Computed values

When HfPd₉Ga₂ in P4/mmm is calculated with DFT (r2SCAN), the C33 is 215.3 GPa, the C44 is 88.15 GPa, the Poisson's ratio (Hill) is 0.353, the longitudinal wave velocity of the polycrystalline aggregate is 4.680 km s⁻¹, the aggregate shear-wave velocity VS is 2.232 km s⁻¹ and the Debye temperature from elastic constants is 302.7 K. When MgYAu2 in P63/mmc is calculated with DFT (r2SCAN), the C33 is 153.4 GPa, the C44 is 31.37 GPa, the Poisson's ratio (Hill) is 0.344, the longitudinal wave velocity of the polycrystalline aggregate is 3.714 km s⁻¹, the aggregate shear-wave velocity VS is 1.812 km s⁻¹ and the Debye temperature from elastic constants is 219.5 K. We ran DFT (LDA) on Cs₂Cd₂AsBi in P4mm and found that its C33 is 39.93 GPa, its C44 is 7.76 GPa, its Poisson's ratio (Hill) is 0.286, its longitudinal wave velocity of the polycrystalline aggregate is 2.596 km s⁻¹, its aggregate shear-wave velocity VS is 1.421 km s⁻¹ and its Debye temperature from elastic constants is 149.4 K. When HfZr₄Zn₅ in P4/mmm is calculated with hybrid DFT (HSE06), the C33 is 154.3 GPa, the C44 is 84.70 GPa, the Poisson's ratio (Hill) is 0.285, the longitudinal wave velocity of the polycrystalline aggregate is 4.892 km s⁻¹, the aggregate shear-wave velocity VS is 2.684 km s⁻¹ and the Debye temperature from elastic constants is 337.5 K. We ran AM05 on CuAlBr4 in I-4 (on the lattice of CuGaBr4) and found that its C33 is 16.60 GPa, its C44 is 8.84 GPa, its Poisson's ratio (Hill) is 0.173, its longitudinal wave velocity of the polycrystalline aggregate is 1.980 km s⁻¹, its aggregate shear-wave velocity VS is 1.245 km s⁻¹ and its Debye temperature from elastic constants is 130.0 K. When MgCdSe2 in P-4m2 is calculated with PBEsol+D3(BJ), the C33 is 60.85 GPa, the C44 is 20.06 GPa, the Poisson's ratio (Hill) is 0.382, the longitudinal wave velocity of the polycrystalline aggregate is 3.963 km s⁻¹, the aggregate shear-wave velocity VS is 1.734 km s⁻¹ and the Debye temperature from elastic constants is 194.5 K. When Ti₅MnRh₄ in P4/mmm is calculated with DFT-PBEsol, the C33 is 297.5 GPa, the C44 is 56.67 GPa, the Poisson's ratio (Hill) is 0.358, the longitudinal wave velocity of the polycrystalline aggregate is 5.941 km s⁻¹, the aggregate shear-wave velocity VS is 2.797 km s⁻¹ and the Debye temperature from elastic constants is 388.3 K. When Mo3Co2Cu3 in R32 is calculated with DFT (r2SCAN) (remark: doubtful: a missing or small moment may come from starting with too little spin, or none), the C33 is 309.6 GPa and the C44 is 55.30 GPa.